{"formula": "ZrTi2Re8Al", "sg": "P3m1", "xc": "LDA", "density of states within about 0.4 eV of the Fermi level [states/eV per atom]": 0.816}
{"formula": "CaY2ZrAs4", "sg": "P2/m, No. 10", "case": "Se_As (next to 1 Ca, 3 Y and 2 Zr), 1/16 substitution", "xc": "HSE06", "density of states within about 0.4 eV of the Fermi level [states/eV per atom]": 0.117}
{"formula": "In2Ga3Al3P8", "sg": "Pm, No. 6", "case": "Ge_In (site 1 of 2), 1/4 substitution", "xc": "HSE06", "substitution energy [eV]": 1.47}
{"formula": "NiAuSn3", "sg": "P21/c", "case": "(110) surface, 9.2 Å film", "xc": "N12", "density of states within about 0.2 eV of the Fermi level [states/eV per atom]": 0.379}
{"formula": "Pb12S10TeSe", "sg": "C2/m, No. 12", "xc": "PBEsol", "remark": "doubtful: the gap is so narrow that the bands may be inverted", "hole mass (harmonic mean over directions) [m_e]": 0.103}
{"formula": "MnFeRh4Al2", "sg": "P4/mmm, No. 123", "xc": "r2SCAN-L", "density of states within about 0.4 eV of the Fermi level [states/eV per atom]": 0.332, "spin polarisation near the Fermi level [%]": -3.39, "largest spin moment on one atom [μB]": 3.731}
{"formula": "NiMoAlB2", "sg": "C2/m, No. 12", "xc": "r2SCAN", "energy of formation [eV per atom]": -0.21}
{"formula": "MgCd3Te4", "sg": "P-43m, No. 215", "case": "Ga_Cd, 1/12 substitution", "xc": "HSE06", "remark": "doubtful", "net spin moment of the cell [μB]": 1}
{"formula": "In3Al5P8", "sg": "R3m, No. 160", "xc": "HSE06", "calculated widest gap near the Fermi level [eV]": 1.921, "calculated gap between filled and empty levels [eV]": 1.921}
{"formula": "Pt2Cu3", "sg": "C2/m, No. 12", "case": "neutral V_Cu (site 2 of 2), copper-rich, 30 atoms/cell", "xc": "r2SCAN+SOC", "remark": "doubtful: it includes the strain energy of another functional's geometry", "defect formation energy [eV]": 1.32}
{"formula": "Ni3AgAl4 (110)", "sg": "P4/mmm, No. 123", "case": "4.1 Å thick", "xc": "r2SCAN", "work function [eV]": 4.73}
{"formula": "La8GeSe4S3", "sg": "R-3m, No. 166", "xc": "r2SCAN+SOC", "energy of formation [eV per atom]": -2.21}
{"formula": "Co2CuPtNi3", "sg": "P-1, No. 2", "xc": "HSE06", "remark": "doubtful: it includes the strain energy of another functional's geometry", "energy of mixing from Co2Pt2Ni3 and Co2Cu2Ni3 in the C2/m structure [meV/atom]": -6.940}
{"formula": "Co2Cu5 (100)", "sg": "C2/m, No. 12", "case": "12.3 Å thick", "xc": "r2SCAN", "work function [eV]": 4.63}
{"formula": "MgNiN (110)", "sg": "P4/mmm, No. 123", "case": "8.8 Å thick", "xc": "r2SCAN", "density of states within about 0.2 eV of the Fermi level [states/eV per atom]": 0.380, "spin polarisation near the Fermi level [%]": -22.51, "largest spin moment on one atom [μB]": 0.745}
{"formula": "Pb2SnS2Te (10-10)", "sg": "P-3m1, No. 164", "case": "11.1 Å thick", "xc": "HSE06", "remark": "doubtful: the cell's symmetry or starting geometry may have kept it from a lower structure", "ionization potential [eV]": 5.06}
{"formula": "W3S7O2", "sg": "Cmmm, No. 65", "xc": "PET-MAD-S 1.6 (machine-learned potential)", "elastic Debye temperature [K]": 407.0}
{"formula": "Zr6PdSn2", "sg": "P31m, No. 157", "case": "Bi_Sn, 1/6 substitution", "xc": "r2SCAN", "lattice constant a [Å]": 7.984, "lattice constant c [Å]": 3.622, "mean distance from the doped site to its 9 nearest neighbours [Å]": 3.056, "change in volume per atom [%]": 0.568}
{"formula": "Mo3Ni", "sg": "Pm-3n, No. 223", "case": "neutral V_Ni, supercell of 32 atoms", "xc": "PBEsol", "density of states within about 0.4 eV of the Fermi level [states/eV per atom]": 1.055}
{"formula": "WIrRh", "sg": "P21/m", "case": "(010) surface, 10.8 Å film", "xc": "r2SCAN+SOC", "remark": "doubtful: it includes the strain energy of another functional's geometry", "surface energy [J/m²]": 2.75}
{"formula": "Sc6P2As3Sb", "sg": "P-1, No. 2", "xc": "HSE06", "density of states within about 0.4 eV of the Fermi level [states/eV per atom]": 0.097}
{"formula": "thortveitite (Sc2Si2O7)", "case": "Se_Si, 1/8 substitution", "xc": "HSE06", "calculated widest gap near the Fermi level [eV]": 4.783, "calculated gap between filled and empty levels [eV]": 4.783}
{"formula": "CdZn2S3 (100)", "sg": "Imm2, No. 44", "case": "9.7 Å thick", "xc": "HSE06", "calculated smallest direct gap [eV]": 3.102}
{"formula": "ZrSbSe", "sg": "Immm", "case": "(100) surface, 7.5 Å film", "xc": "PBEsol", "mean distance to the nearest neighbour [Å]": 2.662, "distance between the film's outermost nuclei [Å]": 6.336, "shortest distance between two atoms [Å]": 2.485}